Calculations on Sr6Se5 in C2/m with r2SCAN + spin-orbit coupling (remark: The undoped crystal's own electrons and holes change the coefficient by 10 μV/K or more up to 10¹⁸ per cm³ at 300 K, up to 10²⁰ at 600 K and up to 10²⁰ at 900 K, and the second set's often at heavier doping and lower temperature too. Those values, of which some even have their sign reversed, hang on the gap, and on giving electrons and holes the same relaxation time. r2SCAN usually makes a gap too narrow. HSE06 gives these bands a gap of 0.71 eV) yield a undoped Seebeck coefficient with scattering by density of states (300 K) of -743 μV/K, a undoped Seebeck coefficient with scattering by density of states (600 K) of -390 μV/K and a undoped Seebeck coefficient with scattering by density of states (900 K) of -272 μV/K. With r2SCAN + spin-orbit coupling, we obtain for chalcopyrite ZnGeAs₂ (remark: The undoped crystal's own electrons and holes change the coefficient by 10 μV/K or more up to 10¹⁹ per cm³ at 900 K, and the second set's often at heavier doping and lower temperature too. Those values hang on the gap, and on giving electrons and holes the same relaxation time. r2SCAN usually makes a gap too narrow. HSE06 gives these bands a gap of 0.96 eV) a undoped Seebeck coefficient with scattering by density of states (300 K) of -889 μV/K, a undoped Seebeck coefficient with scattering by density of states (600 K) of -436 μV/K and a undoped Seebeck coefficient with scattering by density of states (900 K) of -294 μV/K. Calculations on Ba₂Ca₂Bi₂Se in I4/mmm with r2SCAN + spin-orbit coupling (remark: The undoped crystal's own electrons and holes change the coefficient by 10 μV/K or more up to 10¹⁸ per cm³ at 600 K and up to 10¹⁹ at 900 K, and the second set's often at heavier doping and lower temperature too. Those values hang on the gap, and on giving electrons and holes the same relaxation time. r2SCAN usually makes a gap too narrow. HSE06 gives these bands a gap of 0.45 eV) yield a undoped Seebeck coefficient with scattering by density of states (300 K) of -166 μV/K, a undoped Seebeck coefficient with scattering by density of states (600 K) of -127 μV/K and a undoped Seebeck coefficient with scattering by density of states (900 K) of -86 μV/K. With HSE06 + spin-orbit coupling, we obtain for InO in I4/mmm a undoped Seebeck coefficient with scattering by density of states (900 K) of -892 μV/K.